Calculated properties

Ir growth on Ir(111) by thermal ALD with alternating (EtCp)Ir(cod) and (CH3)3CNH2 pulses, doses: 10 Pa for 2 s then 100 Pa for 10 s, with 5 s purges, cod: 1,5-cyclooctadiene by a mean-field microkinetic model on RPBE//rev-vdW-DF2 (worse than guessing on published processes) (remark: this model missed its lab check; the model has no sink for the precursor's carbon, so any that stays limits growth; no growth of Ir; that may be false, as this functional puts deposition too far uphill) => net Ir growth per cycle at 100 °C 0.00 atoms/nm², net Ir growth per cycle at 200 °C 0.00 atoms/nm²